InSb2Se4 (space group R-3m)
functional: r2SCAN+rVV10
shear modulus: 11 GPa
modulus of elasticity in tension: 31 GPa